DFT results

N dangling bond (backed by two Si) with added OH near the interface of nitrided SiO2 on Si(001), 2.0 angstroms inside the SiO₂ (amorphous) from interface 2 | HSE06 hybrid DFT (remark: one site in one model; shallow levels aren't counted; a lower structure may be missing) | stable charge across the gap of Si: 0.00 e
Si_2O≡Si• dangling bond with added CH₃, near the HfO₂/Si(001) interface, interface 1 (HfO₂ on the upper Si(001) face), 0.5 Å into the Si | r2SCAN meta-GGA (remark: one site in one model; shallow levels aren't counted; a lower structure may be missing) | stable charge across the gap of Si: 0.00 e
a Si vacancy with added H near the interface of Si3N4 on Si(001), 1.2 Å into the Si from interface 1 | HSE06 hybrid DFT (remark: one site in one model; shallow levels aren't counted; includes a wider rearrangement of the stack) | stable charge across the gap of Si: -1 e
threefold-coordinated Si (three Si neighbours) with added OH, close to the interface of HfSiO₄ on Si(001), 0.6 Å into the silicon from its lower (001) interface with HfSiO₄ (interface 2) | r2SCAN meta-GGA (remark: one site in one model; shallow levels aren't counted; a lower structure may be missing; its depth differs with its charge) | stable charge across the gap of Si: 0.00 e